Calculated properties

[DFT-PBEsol] Cd6Se4TeS (No. 21) (remark: doubtful: it relaxed to a cell whose proportions differ from the given one's by over 8%): incompressibility = 51 GPa
[rigid-ion Morse (force field)] strontium aluminate (No. 5): incompressibility = 71 GPa
[DFT-PBEsol] LaAu2GaSi (No. 129): incompressibility = 113 GPa
[PET-MAD-S 1.6 (machine-learned potential)] Rh6Al6SiGe2 (R-3): incompressibility = 164 GPa